Calculated properties

We ran HSEsol on an atomically thin sheet of MnSbSe$_{3}$ (remark: not the ground state) and found that its net moment is 0.60 μB per atom.
We ran DFT (PBEsol) on a slab cut parallel to the (100) plane of Fe$_{2}$Co$_{4}$Ni (≈10-Å-thick layer with the outermost Co substituted by Mn, indices in the ordered crystal's lattice basis) and found that its net moment is 2.06 μB per atom.
We ran DFT-LDA on the (110) surface of MnCoPtNi in Pmm2 (8.5 Å film) and found that its net moment is 1.51 μB per atom.
We ran DFT (PBEsol) on a (11-20) film of MgZnO2 (about 8 Å thick ({110} on the underlying cubic axes), with Ni for the outermost Mg) and found that its net moment is 0.20 μB per atom.
We ran DFT (PBEsol) on a (010) slab of Li$_{2}$MnO$_{2}$F in Cc (8.7 Å thick film) and found that its net moment is 0.67 μB per atom.
When a (0001) slab of D019 WCo$_{3}$ in P6$_{3}$/mmc (4.0 Å thick film) is calculated with DFT (PBEsol), the net moment is 0.48 μB per atom.
We ran DFT (PBEsol) on CrTiZrN$_{3}$ in Imm2 and found that its net moment is 0.36 μB per atom.
When IrCo in R-3m is calculated with WC (remark: not the ground state), the net moment is 0.79 μB per atom.
When a slab cut parallel to the (001) plane of iron (~13 Å thick, outermost Fe replaced by Ta) is calculated with MS2, the net moment is 1.67 μB per atom.
We ran DFT (PBEsol) on a slab cut parallel to the (110) plane of CoFe (~10 Å thick, outermost Fe replaced by Hf) and found that its net moment is 1.31 μB per atom.
When TiV$_{2}$NbO$_{8}$ in Pmmm is calculated with PBE+U, the net moment is 0.23 μB per atom.
When a (010) slab of Fe$_{3}$Co$_{2}$Ni in Cmmm (5.8 Å thick film) is calculated with r2SCAN+rVV10, the net moment is 2.22 μB per atom.
When KMnFeAs$_{2}$ in Cmme is calculated with r2SCAN meta-GGA, the net moment is 0.78 μB per atom.
We ran DFT (PBE) on the (100) surface of CoCrSi2 in P21 (9.1 Å film) and found that its net moment is 0.24 μB per atom.
When a slab cut parallel to the (001) plane of titanium dioxide (~9 Å thick, outermost O replaced by Se) is calculated with DFT-LDA, the net moment is 0.09 μB per atom.
When a (100) slab of FeCoNi in I4mm (6.1 Å thick film) is calculated with revPBE, the net moment is 1.74 μB per atom.
We ran PW91 on Sr2HfRuO6 in I4/m and found that its net moment is 0.20 μB per atom.
We ran HSE03 on the (11-20) surface of TiAlO3 in R3c (9.9 Å film) and found that its net moment is 0.20 μB per atom.
When CuRu3 in Pm-3m is calculated with r2SCAN meta-GGA, the net moment is 0.77 μB per atom.
We ran r2SCAN meta-GGA on a slab cut parallel to the (10-10) plane of potassium hexafluororhodate(IV) (~10 Å thick, outermost K replaced by Na) and found that its net moment is 0.11 μB per atom.
Measurements on Fe2GaO4 (Fd-3m) find a saturation moment per atom of 0.667 μB (spinel, slowly cooled). We ran DFT (PBEsol) on Fe2GaO4 in Fd-3m and found that its net moment is 1.29 μB per atom.
When EuAlGa$_{3}$ in I4mm is calculated with DFT (PBE), the net moment is 1.37 μB per atom.
When LiCrSSe in R3m is calculated with DFT (PBE), the net moment is 0.75 μB per atom.
When a (111) slab of fcc nickel (13.8 Å thick film) is calculated with DFT-LDA, the net moment is 0.58 μB per atom.
We ran DFT (PBE) on a (0001) film of Al (about 7 Å thick, with Co for the outermost Al) (remark: doubtful) and found that its net moment is 0.53 μB per atom.
We ran DFT (PBEsol) on a (10-10) slab of iron palladium in R-3m (5.4 Å thick film) and found that its net moment is 1.66 μB per atom.
When a (100) slab of Ru$_{2}$CoCuAl$_{2}$ in Cmmm (8.2 Å thick film) is calculated with WC, the net moment is 0.34 μB per atom.
We ran rev-vdW-DF2 on a (001) slab of orthorhombic chromium monoboride (5.8 Å thick film) and found that its net moment is 0.27 μB per atom.
When Bi$_{2}$MnFeO$_{6}$ in R3 is calculated with MS2 (remark: doubtful: the run may have ended in a false, metastable or unconverged electronic or spin state), the net moment is 0.30 μB per atom.
When CaMgMn$_{3}$O$_{8}$ in Cm is calculated with TPSS, the net moment is 0.69 μB per atom.
When the (110) surface of CoPt2Ni in Pmmm (8.7 Å film) is calculated with DFT (PBE), the net moment is 0.84 μB per atom.
We ran DFT (PBE) on an atomically thin sheet of ordered NiCl$_{1.5}$Br$_{0.5}$ in C2/m (1-layer) and found that its net moment is 0.67 μB per atom.